First-principles data

[r2SCAN ΔSCF on r2SCAN+rVV10 geometries] fluorinated monoclinic HfO2(-111), with 18.3 F per nm², N atom (bonded to 3 H, and to Hf of the surface; donating an H bond to F) of intact adsorbed NH3, coverage 0.76 per nm² (remark: not checked against measurements; the surface is metastable, as it has a lower form; a bond of the surface opens): N 1s chemical shift referenced to the nitrogen atom bonded to 3 H in the free NH3 molecule = 1.36 eV, N 1s XPS shift due to initial-state effects, relative to N with 3 bonded H neighbors in NH3 vapor = 3.18 eV, N 1s core-level shift minus its initial-state part, relative to N bonded to 3 H in gas-phase NH3 = -1.82 eV
[PBEsol ΔSCF on r2SCAN+rVV10 geometries] α-cristobalite SiO2(101) surface with 4.9 single silanol groups per nm², N atom (in C9H17HfN2; bonded to 2 C and Hf; accepting an H bond from O; one of 2 alike) of the adsorbed product of the step O-H* + HfCp(NMe2)3 → O-Hf(C5H5)(NMe2)2* + HNMe2, θ = 0.61 nm⁻² (remark: not checked against measurements; the product may have lower forms): nitrogen 1s core-electron binding-energy shift relative to N bonded to 2 C and Hf in gaseous HfCp(NMe2)3, averaged over 3 such atoms = 0.61 eV
[PBEsol ΔSCF on r2SCAN geometries] h-BN in P63/mmc, Si on B's site next to a vacancy of N, at the measured lattice, charge +2, atom: N with 2 B at 1.43 to 1.46 Å and 1 Si at 1.70 Å, 1.7 Å from the defect (remark: such values missed their lab check): N 1s binding energy shift with respect to the pristine bulk = 1.63 eV